DFT results

VGa₂NiO₆ in C2/c, monoclinic by DFT-HSE06 -> calculated direct gap E_g^dir 3.20 eV
W₂AgGdO₈ in C2/m, monoclinic by DFT-HSE06 -> calculated direct gap E_g^dir 4.51 eV, calculated E_g (with SOC) 4.40 eV
Hf2ON2 in P1 by DFT-HSE06 -> calculated direct gap E_g^dir 3.44 eV, calculated E_g (with SOC) 3.40 eV, calculated spin-orbit-corrected direct band-gap energy 3.43 eV
MgCsAsO₄ in R3̄, rhombohedral by DFT-HSE06 -> calculated direct gap E_g^dir 5.71 eV, calculated E_g (with SOC) 5.62 eV
AcP₅ in P2₁/m, monoclinic by DFT-HSE06 -> calculated direct gap E_g^dir 1.19 eV, calculated E_g (with SOC) 0.47 eV, calculated spin-orbit-corrected direct band-gap energy 1.17 eV
MoZnF₆ in R3̄, rhombohedral by GW (G0W0@r²SCAN) -> calculated direct gap E_g^dir 3.66 eV, calculated E_g (with SOC) 3.55 eV, abs(E_VBM↑ − E_VBM↓) 3.83 eV, absolute energy difference between the majority- and minority-spin CBMs 0.85 eV, quasiparticle weight at the valence band maximum 0.77, quasiparticle weight at the conduction band minimum 0.77
RaH₂Cl₄ in Fddd, orthorhombic by DFT-HSE06 -> calculated direct gap E_g^dir 6.85 eV, calculated E_g (with SOC) 6.81 eV, calculated spin-orbit-corrected direct band-gap energy 6.81 eV
CrV2(PO4)3 in C2/c by DFT-HSE06 -> calculated direct gap E_g^dir 2.38 eV
Gd2OSeF2 in P63/m by DFT-HSE06 -> calculated direct gap E_g^dir 3.77 eV
C₁₀H₈O₃ in P1̄, triclinic by r²SCAN+rVV10 -> calculated direct gap E_g^dir 2.92 eV
Rb2Hg3Sn2S8 in P21/c by DFT-HSE06 -> calculated direct gap E_g^dir 2.74 eV, calculated E_g (with SOC) 2.73 eV, calculated spin-orbit-corrected direct band-gap energy 2.73 eV; vs measured: Rb2Hg3Sn2S8 (monoclinic): band gap = 2.4 eV
half-Heusler RuNbSb by DFT-HSE06 -> calculated direct gap E_g^dir 2.33 eV, calculated E_g (with SOC) 1.00 eV, calculated spin-orbit-corrected direct band-gap energy 2.22 eV
AlGaBiSe₄ in P4/nnc, tetragonal by DFT-HSE06 -> calculated direct gap E_g^dir 2.92 eV, calculated E_g (with SOC) 2.01 eV, calculated spin-orbit-corrected direct band-gap energy 2.23 eV
Ti₂NpBa₃O₉ in P3̄m1, trigonal by DFT-HSE06 -> calculated direct gap E_g^dir 2.49 eV
AlRbTe₂ in I4/mcm, tetragonal by DFT-HSE06 -> calculated direct gap E_g^dir 2.71 eV, calculated E_g (with SOC) 2.30 eV, calculated spin-orbit-corrected direct band-gap energy 2.70 eV
NpNd₂Tl₃S₆ in C2/m, monoclinic by DFT-HSE06 (remark: 4f levels left out) -> calculated direct gap E_g^dir 2.32 eV
C₁₁H₁₃N₃O₃ in P1̄, triclinic by DFT-HSE06 -> calculated direct gap E_g^dir 5.01 eV, calculated E_g (with SOC) 5.01 eV
ordered Hg₀.₇₅Cd₀.₂₅F₂ in Pm3̄m, cubic by DFT-HSE06 -> calculated direct gap E_g^dir 3.30 eV, calculated E_g (with SOC) 2.94 eV, calculated spin-orbit-corrected direct band-gap energy 2.94 eV
PmBN2 in R-3c by DFT-HSE06 (remark: 4f levels left out) -> calculated direct gap E_g^dir 3.28 eV
C₃₀H₃₇NO₆ in P1, triclinic by DFT-HSE06 -> calculated direct gap E_g^dir 3.92 eV, calculated E_g (with SOC) 3.92 eV
Cr₂SeS₂ in Immm, orthorhombic by DFT-r2SCAN -> calculated direct gap E_g^dir 0.68 eV
C₈H₁₃NO₆ in P2₁, monoclinic by DFT-HSE06 -> calculated direct gap E_g^dir 4.42 eV, calculated E_g (with SOC) 4.34 eV
Np₃K₄RbO₁₂ in Im3̄m, cubic by DFT-HSE06 -> calculated direct gap E_g^dir 2.87 eV
Gd5O4(SeO3)2Cl3 in C2/m by DFT-HSE06 -> calculated direct gap E_g^dir 5.41 eV